chromium disilicide [P6222], C40-type, sheared along [1-100] on the (11-21) plane, remaining stresses relaxed to zero
functional: DFT-r2SCAN
stiffness of the softest long-wavelength acoustic wave (at 21% shear strain): 18.6 GPa

Nb [Im-3m], in tension along [111], other stresses relaxed
functional: DFT-r2SCAN
stiffness of the softest long-wavelength acoustic wave (at 20% tensile strain): 26.5 GPa
stiffness of the softest long-wavelength acoustic wave (at 27.5% tensile strain): 5.2 GPa